Computed values

1. rock-salt SnTe (Fm-3m), (001) surface, 19.2 Å film: GGA-PBE surface energy per unit area 0.13 J/m^2
2. ullmannite-type PdSbS (P213), (001) surface, 9.4 Å film: GGA-PBEsol (remark: doubtful: it includes the strain energy of another functional's geometry) surface energy per unit area 0.67 J/m^2
3. L12 PtNi3 (Pm-3m), (111) surface, 4.2 Å film: MACE-MPA-0 (machine-learned potential) surface energy per unit area 1.66 J/m^2
4. alpha-AuTi3 (Pm-3m), (111) surface, 13.9 Å film: r²SCAN surface energy per unit area 1.98 J/m^2
5. monoclinic GaAlO3 (C2/m), (001) surface, 5.6 Å film: GGA-PBEsol surface energy per unit area 0.92 J/m^2
6. lithium metagermanate(100) (Cmc2₁), film thickness 14.4 Å: PBE+D3 (remark: doubtful: it includes the strain energy of another functional's geometry) surface energy per unit area 0.86 J/m^2
7. hexagonal dinickel phosphide(101̄0), film thickness 15.1 Å: DFT-LDA (remark: doubtful: it includes the strain energy of another functional's geometry) surface energy per unit area 1.68 J/m^2
8. LiTlGe (P63mc), (10-10) surface, 11.7 Å film: MACE-MPA-0 (machine-learned potential) surface energy per unit area 0.31 J/m^2
9. B₂AsSb(112̄0) (R3m), film thickness 8.9 Å: PET-OMat-S (machine-learned potential) surface energy per unit area 1.16 J/m^2
10. TiGeSi(100) (Fdd2), film thickness 6.1 Å: PET-OMAD-S (machine-learned potential) surface energy per unit area 1.99 J/m^2
11. TiMoNH(112̄0) (R3m), film thickness 8.9 Å: GGA-PBE surface energy per unit area 2.29 J/m^2
12. Li₃Cl₂I(100) (I4/mmm), film thickness 7.8 Å: PET-OMAD-S (machine-learned potential) surface energy per unit area 0.16 J/m^2
13. In3As2Sb (Imm2), (100) surface, 4.5 Å film: PET-OMAD-S (machine-learned potential) surface energy per unit area 0.42 J/m^2
14. MoGeSi (I4mm), (100) surface, 8.2 Å film: PET-MAD-S 1.6 (machine-learned potential) surface energy per unit area 2.39 J/m^2
15. bismuth disulfide(001) (C2/m), film thickness 22.0 Å: GGA-PBE surface energy per unit area 0.09 J/m^2
16. MnCoNi (P3m1), (11-20) surface, 3.6 Å film: MACE-MPA-0 (machine-learned potential) surface energy per unit area 2.23 J/m^2
17. ordered CaSn₀.₅Ge₀.₅(010) (Amm2), film thickness 4.6 Å: r²SCAN surface energy per unit area 0.80 J/m^2
18. AlInCO(112̄0) (P3m1), film thickness 5.2 Å: MACE-MPA-0 (machine-learned potential) surface energy per unit area 0.63 J/m^2
19. FeSi-type ruthenium monosilicide(001) (P2₁3), film thickness 4.7 Å: GGA-PBE (remark: doubtful: it includes the strain energy of another functional's geometry) surface energy per unit area 1.94 J/m^2
20. white tin (tin), (110) surface, film thickness 12.6 Å: PET-OMAD-S (machine-learned potential) surface energy per unit area 0.61 J/m^2 [observed: Sn (I41/amd): mean surface energy 0.685 J/m² (in Sn vapour, wire stretching)]
21. ordered In₀.₂₅Ga₀.₇₅As(010) (Cm), film thickness 10.2 Å: SevenNet-l3i5+D3(BJ) (machine-learned potential) surface energy per unit area 0.69 J/m^2
22. KNi₂Se₂(100) (I4/mmm), film thickness 5.8 Å: BLYP surface energy per unit area 0.36 J/m^2
23. zinc-blende gallium bismuthide(110), film thickness 9.1 Å: WC surface energy per unit area 0.42 J/m^2
24. PtNiSi2 (Pmc21), (010) surface, 5.9 Å film: MACE-MPA-0 (machine-learned potential) surface energy per unit area 1.77 J/m^2